Simulation summary

zirconium iron arsenide ZrFeAs [#62] by DFT-PBE → lattice constant a 6.486 Å, lattice constant b 3.912 Å, lattice constant c 7.245 Å
rhombohedral BiFeO3 [R3c] by DFT-PBE (remark: not the ground state) → lattice constant a 5.561 Å, lattice constant c 13.85 Å, density 8.400 g/cm³, mean distance to the nearest neighbour 2.056 Å, shortest distance from O to its first shell of neighbours 1.981 Å, longest distance from O to its first shell of neighbours 2.052 Å; vs experimental value: a = 5.56, c = 13.75 Å (rhombohedral perovskite, 298 K, X-ray diffraction), density = 8.31 g/cm³ (polycrystal, pycnometer)
AlInSeTe [#156], -0.8% equibiaxial strain in (0001) by rev-vdW-DF2 → lattice constant a 4.023 Å, lattice constant c 17.20 Å, density 4.798 g/cm³, mean distance to the nearest neighbour 2.656 Å, shortest distance from Se to its first shell of neighbours 2.551 Å, longest distance from Se to its first shell of neighbours 2.670 Å
KYAl8 [C2/m] by DFT (LDA) → lattice constant a 11.99 Å, lattice constant b 4.290 Å, lattice constant c 8.491 Å, density 2.810 g/cm³, mean distance to the nearest neighbour 2.696 Å, β of the conventional cell 111.5 °
La3Pt3As4 [I-43d] by DFT (r2SCAN) → lattice constant a 9.669 Å, density 9.563 g/cm³, mean distance to the nearest neighbour 2.772 Å
WMo2Si6 [C222], -4.5% biaxial strain in the (001) plane by DFT-PBE → lattice constant a 4.413 Å, lattice constant b 7.636 Å, lattice constant c 6.830 Å, density 7.854 g/cm³, mean distance to the nearest neighbour 2.521 Å, shortest distance from Mo to its first shell of neighbours 2.536 Å
V$_2$H (divanadium hydride) [#21] by DFT (r2SCAN) → lattice constant a 3.075 Å, lattice constant b 4.353 Å, lattice constant c 4.357 Å, density 5.860 g/cm³, mean distance to the nearest neighbour 1.777 Å
indium gallium aluminum arsenide In$_2$GaAlAs$_4$ [#6], -1% equibiaxial strain in (001) by DFT-PBE → lattice constant a 6.865 Å, lattice constant b 4.166 Å, lattice constant c 7.323 Å, density 4.963 g/cm³, mean distance to the nearest neighbour 2.525 Å, shortest distance from Ga to its first shell of neighbours 2.487 Å
MnS (manganese sulfide) [#166], +0.8% equibiaxial strain in (0001) by DFT-PBEsol → lattice constant a 3.601 Å, lattice constant c 8.592 Å, density 4.492 g/cm³, mean distance to the nearest neighbour 2.524 Å, shortest distance from Mn to its first shell of neighbours 2.524 Å, longest distance from Mn to its first shell of neighbours 2.524 Å; vs experimental value: unstrained MnS (α, Fm-3m): density = 3.99 g/cm³ (pycnometry)
lutetium iron boride Lu$_5$Fe$_2$B$_7$ [#65] by DFT-PBE → lattice constant a 7.849 Å, lattice constant b 13.80 Å, lattice constant c 3.754 Å
Cu$_2$PBr [#187], external pressure of 2 GPa by PBE+D3(BJ) → lattice constant a 3.905 Å, lattice constant c 17.51 Å, density 5.127 g/cm³, mean distance to the nearest neighbour 2.293 Å, shortest distance from Cu to its first shell of neighbours 2.255 Å, longest distance from Cu to its first shell of neighbours 2.582 Å
strontium titanium niobium oxide Sr$_2$TiNbO$_6$ [#123], -0.8% equibiaxial strain in (110) by DFT-PBEsol → lattice constant a 5.582 Å, lattice constant c 3.936 Å, density 5.579 g/cm³, mean distance to the nearest neighbour 2.128 Å, shortest distance from Sr to its first shell of neighbours 2.778 Å, longest distance from Sr to its first shell of neighbours 2.796 Å
NiAgP$_2$O$_7$ [#9] by PBE+U → lattice constant a 16.51 Å, lattice constant b 4.994 Å, lattice constant c 8.702 Å, β of the conventional cell 121.6 °
GaBP$_2$ [#156], -0.5% equibiaxial strain in (0001) by DFT-PBEsol → lattice constant a 3.474 Å, lattice constant c 5.922 Å, density 3.822 g/cm³, mean distance to the nearest neighbour 2.072 Å, shortest distance from B to its first shell of neighbours 1.975 Å, longest distance from B to its first shell of neighbours 2.095 Å
8H-zinc sulfide, uniaxial strain ε = -1.5% along [0001] by DFT-PBE → lattice constant a 3.860 Å, lattice constant c 24.77 Å, density 4.051 g/cm³, mean distance to the nearest neighbour 2.342 Å, shortest distance from S to its first shell of neighbours 2.341 Å, longest distance from S to its first shell of neighbours 2.354 Å; vs experimental value: unstrained ZnS (8H, P63mc): a = 3.82, c = 24.96 Å; unstrained ZnS (wurtzite, P63mc): density = 4.1 g/cm³ (300 K)
MgB$_2$ZrO$_6$ [#148] by DFT-PBEsol → lattice constant a 4.756 Å, lattice constant c 15.09 Å, density 3.928 g/cm³, mean distance to the nearest neighbour 1.529 Å, shortest distance from Zr to its first shell of neighbours 2.105 Å, longest distance from Zr to its first shell of neighbours 2.105 Å